Calculated properties

r²SCAN predicts that the (110) surface of MnNiAl2 (P4/mmm) (4.0 Å film) has a calculated Eg of 0.0 eV.
GGA-PBEsol predicts that ordered ZnS0.75Se0.125Te0.125 (Cm, No. 8) has a calculated Eg of 0.9 eV.
r2SCAN+D3(BJ) predicts that the cubic BP (110) surface (6.4 Å thick film) has a calculated Eg of 0.9 eV. Measurements on bulk BP (zincblende, F-43m) find a band gap of 2.1 eV (300 K).
LDA gives the CuPt-ordered InP0.5As0.5 (11-20) surface (R3m, No. 160) (8.5 Å thick film) a calculated Eg of 1.0 eV.